DFT results

At the r2SCAN level, MgLuZn (P6̄2m) shows a bulk modulus of 63 GPa. According to PBEsol, BiAlO3 (R-3) has a bulk modulus of 43 GPa. At the PBEsol level, InAl5P3Bi3 (P3m1) shows a bulk modulus of 53 GPa. According to PBEsol, Rb₂CaCl₄ (I4/mmm) has a bulk modulus of 20 GPa. According to EAM (force field), Ti2MoAu (Fm-3m) has a bulk modulus of 147 GPa. At the MACE-MPA-0 (machine-learned potential) level, Mo₂PtRh (I4/mmm) shows a bulk modulus of 283 GPa. At the PBEsol level, MgZnSe2 (P3m1) shows a bulk modulus of 55 GPa. According to vdW-DF-C09, NaLuPo₂ (R3̄m) has a bulk modulus of 32 GPa. According to PET-MAD-S 1.6 (machine-learned potential), Hf₂Ti₂CN₃ (Pmmm) has a bulk modulus of 246 GPa. According to PET-OMat-S (machine-learned potential), ZrTiSb₂ (R3̄m) has a bulk modulus of 89 GPa. At the PBEsol level, CaHgF₄ (P4/nmm) ((2+2) SL) shows a bulk modulus of 94 GPa. At the SevenNet-l3i5 (machine-learned potential) level, HgSnCl6 (R-3) shows a bulk modulus of 22 GPa. At the PBEsol level, Mg₃CdO₄ (Cmmm) shows a bulk modulus of 152 GPa. At the PBEsol level, InGa₂Al₂As₅ (I4̄m2) shows a bulk modulus of 67 GPa. According to PBEsol, CrCu₃Te₂Se₂ (Cmm2) has a bulk modulus of 36 GPa. According to HSE06, Co₂TaSi₃ (P4̄m2) has a bulk modulus of 203 GPa.